Calculated properties

Y₂S₃ [Pnma], carriers: electrons, per-atom: 0.1 by r²SCAN -> r2SCAN superconducting transition temperature at a doping of 0.1 electrons per atom 0.5 K, superconducting Tc from an anisotropic r2SCAN calculation with 0.1 extra electrons/atom 0.5 K, r2SCAN electron-phonon coupling constant λ at a doping of 0.1 electrons per atom 0.36, logarithmic average phonon frequency ω_log at a doping of 0.1 electrons per atom in r2SCAN 19.3 meV
YAg [Pm3̄m], non-spin-polarized by r²SCAN -> density 6.86 g/cm³, energy of cohesion 3.82 eV/atom, D(EF) 0.561 per eV per atom